First-principles data

According to PET-OMAD-S+D3(BJ) (machine-learned potential), a neutral native Hf interstitial in ordered Hf0.5Zr0.5SSe in Pm, No. 6 (24-atom supercell, referenced to the pure elements) has a formation energy of -1.80 eV.
At the DFT-PBE level, a neutral Zr-site vacancy in Zr3Si3N8 in R3, No. 146 (28 atoms/cell) (remark: doubtful: the moment doesn't fit the electron count, so bands are partly filled on this k-mesh) shows a net spin magnetic moment per cell of 2.958 μB and a largest local magnetic moment (spin contribution) of 0.671 μB.